Simulation summary

Q: What does PET-OMat-S (machine-learned potential) give for PdNi3 (I4/mmm) (remark: without LO-TO splitting)?
A: The top zone-centre optical mode is 264 cm^-1.